* Hg8Se3STe4 in No. 5: r2SCAN average distance from Se to its 4 nearest neighbors 2.694 angstrom, average distance from S to its 4 nearest neighbors 2.602 angstrom